Calculated properties

formula & space group & case & method & remark & result \\
\hline
alpha-aluminum oxide & R$\bar{3}$c & Rh$_{i}$ center, charge +1, spin 1, about S6 symmetry, nucleus: Rh with 6 O at 2.15 Å and 2 Al at 2.24 Å, part of the defect and with the most spin & r²SCAN on HSE06 geometries & - & atomic spin population (Voronoi partitioning) 1.482 electrons \\
F on N's site near the interface of Si3N4 on the polar faces of GaN & - & 1.2 Å into the GaN from interface 1, the Ga face, (0001), of GaN against Si3N4 & HISS & one site in one model; shallow levels aren't counted & energetically favoured charge state with E$_F$ at the top of the GaN valence band 2 e; stable charge state at the CBM of GaN 0.00 e \\
a-Al$_2$O$_3$ on a-In$_3$GaZn$_2$O$_8$ & - & In atom (bonded to 4 O at 2.04 to 2.32 Å and 1 Zn at 2.95 Å; 2.0 Å from the defect's centre; 7.0 Å into the amorphous In3GaZn2O8 from the interface) at an O vacancy (charge 0; 5.2 Å into the amorphous In3GaZn2O8 from the interface) in a stack & r²SCAN ΔSCF on HSE06 geometries & atoms' shifts narrowly missed their lab check; one small model of the interface & core-level shift (CLS) of In 3d from its mean binding energy inside the pristine (defect-free) amorphous In$_3$GaZn$_2$O$_8$ -0.11 eV \\
tetragonal SrTiO3 & I4/mcm & Cu on Ti's site, net spin 0 μB at charge +1 and 1 μB at charge 0 & HSE06 & a lower electronic state was found; depends on the cell's size; may include a distortion of the host itself; such values missed their lab check & luminescence band width at 0 K for capture of an electron by the defect with charge +1 0.56 eV \\
gas-phase dissociation Co(MeCp)(chd) → Co(MeCp) + chd & - & chd: 1,3-cyclohexadiene & r²SCAN-D4//ωB97X-D3(BJ) & not checked against measurements & ΔE$_{diss}$(0 K) 3.34 eV \\
gaseous MgCp(CF3) & - & name: (cyclopentadienyl)(trifluoromethyl)magnesium & r²SCAN-D4//ωB97X-D3(BJ) & not checked against measurements & vertical ionisation energy (VIE) 9.04 eV; first adiabatic ionization energy 8.78 eV; electron affinity (adiabatic) 0.56 eV; anion vertical electron detachment energy (VEDE) 1.27 eV \\
Ge(111) with a monolayer of H (one on each outermost Ge atom) & - & etch step (*Ge)3Ge(OH) + H2O(g) + NH3(g) → (*Ge)2Ge(OH)2 + *GeH + NH3(g) (H2O breaking the Ge-Ge back bond, with NH3 as the proton's relay), 1.25 nm² cell & r²SCAN+rVV10 & - & newly formed Ge–O bond distance in the product state 1.79 Å; newly formed Ge–H bond distance in the product state 1.54 Å \\
hydroxylated monoclinic HfO$_2$($\bar{1}$11) surface bearing 2.3 terminal OH and 2.3 bridging OH per nm² & - & reaction O-BCl2* + H2O → O-BCl(OH)* + HCl (co-reactant's ligand exchange; following O-H* + BCl3 → O-BCl2* + HCl; the grafted B is bonded to two O of the surface), 1.31 nm² cell & HSE06-D3(BJ)//r²SCAN+rVV10 & not checked against measurements; other bonds change too; the reference surface relaxed to a lower form & reaction energy from separated reactants to separated products 0.28 eV; energy of reaction with all products still adsorbed, relative to the isolated reactants -0.27 eV; gaseous product desorption energy 0.55 eV \\